{"compound": "NiSb₂Sn", "space_group": "R3m, No. 160", "system": "indium on the nickel site, on 1 of 7 sublattice sites", "method": "TPSS", "density of states within about 0.4 eV of the Fermi level [states/eV per atom]": 0.486}
{"compound": "InGaSSe", "space_group": "R3m", "method": "PET-MAD-S 1.6+D3(BJ) (machine-learned potential)", "volume [Å³ per atom]": 25.2}
{"compound": "NbW(010)", "space_group": "Cmmm, No. 65", "system": "d_slab = 11.4 Å", "method": "PBEsol+SOC", "density of states within about 0.2 eV of the Fermi level [states/eV per atom]": 0.862}
{"compound": "Hf₃SSe₇Zr", "space_group": "Cm, No. 8", "method": "PET-MAD-S 1.6+D3(BJ) (machine-learned potential)", "remark": "without LO-TO splitting", "highest zone-center phonon [cm⁻¹]": 287}